DFT-r2SCAN gives a F-for-N substitution in TiZrCN in R3m, #160 (1 of 7 replaced) a lattice constant a of 3.180 Å, a lattice constant c of 15.58 Å, a mean distance from the doped site to its 6 nearest neighbours of 2.399 Å and a change in volume per atom of 1.225 %. optB88-vdW gives a (110)-oriented Heusler HfPd2Sn surface (film 4.6 angstroms in thickness) a work function of 4.40 eV. r2SCAN+rVV10 gives RhNiSi2 in P4mm a density of states within about 0.4 eV of the Fermi level of 0.364 states/eV per atom. DFT-r2SCAN gives the (110) surface of Ir3Pt in P4/mmm (9.6 Å film) a work function of 5.64 eV. HISS gives the (10-10) surface of Ca2H3Br in P-3m1 (10.0 Å film) (remark: doubtful: it includes the strain energy of another functional's geometry) a surface energy of 0.90 J/m². PET-OMat-S (machine-learned potential) gives a neutral vacancy on the Fe sublattice (site 2 of 4) in Fe15Si in Pm-3m, #221 (32-atom cell, Fe-rich growth conditions) a formation energy of 1.97 eV. DFT-r2SCAN predicts that Fe4CoPdNi2 in I4mm, #107 has a bulk modulus of 181 GPa. DFT-r2SCAN predicts that a neutral Sb-on-Os antisite in BaOs4Sb12 skutterudite (34-site supercell, all Δμ = 0 relative to the elemental phases) has a formation energy of 0.88 eV. r2SCAN+SOC gives SrCoGa5 in P4/mmm, #123 a density of states within about 0.4 eV of the Fermi level of 0.397 states/eV per atom. GAM gives a (10-10)-oriented Zr6RuIn surface in R-3, #148 (film 9.3 angstroms in thickness) a density of states within about 0.2 eV of the Fermi level of 1.235 states/eV per atom. SevenNet-l3i5 (machine-learned potential) gives NaCu3ZrTeSeS2 in Cm, #8 an elastic Debye temperature of 223.0 K. HSEsol predicts that a (010)-oriented AgCuAu2Sn2 surface in Cmme, #67 (film 13.3 angstroms in thickness) has a work function of 4.62 eV.